With r2SCAN on HSE06 geometries, we obtain for the Mo interstitial (Mo_i) in 4H-SiC (4H polytype, charge +3, spin 3/2, about C3v symmetry, nucleus: C with 4 Si at 1.84 to 1.90 Å, 3.97 Å from the atom with the most spin, mean of 3 alike) (remark: the ground state is unsure) a spin density integrated over the atom's Voronoi cell of 0.022 electrons.
With PBEsol on HSE06 geometries, we obtain for the Ta–H complex (Ta_Hf–H_i) in monoclinic HfO2 (charge +1, spin 1/2, about C1 symmetry, nucleus: Hf with 7 O at 2.04 to 2.24 Å, 3.37 Å from the atom with the most spin) (remark: this charge is never the stable one) a spin density integrated over the atom's Voronoi cell of 0.022 electrons.